Calculations on an interstitial F atom at the GaAs-on-Ge(001) interface (1.55·10¹⁴ at./cm²) with HSE06 yield an E_seg (from bulk Ge) of -0.50 eV, an energy to transfer the dopant from the GaAs interior to the interface of -0.30 eV and an energy to move the dopant from the germanium interior to the GaAs interior of -0.20 eV. With r2SCAN+rVV10, we obtain for monoclinic TiS₃(001) on top of cubic AlAs(110) a work per unit area to separate the interface into two free surfaces of 0.23 J m-2, a minimum distance across the interface d_min of 2.58 Å and an interface dipole (ID) of -0.53 eV. With r2SCAN+rVV10, we obtain for cubic CdS(110) on top of orthorhombic MgTe₂O₅(001) a work per unit area to separate the interface into two free surfaces of 0.33 J m-2, a minimum distance across the interface d_min of 2.37 Å and an interface dipole (ID) of 0.94 eV. With r2SCAN+rVV10, we obtain for cubic ScAl₃(110) on top of monoclinic Ti₈Se₃(20-1) a work per unit area to separate the interface into two free surfaces of 3.35 J m-2, a minimum distance across the interface d_min of 2.50 Å and an interfacial contact potential of 0.39 eV.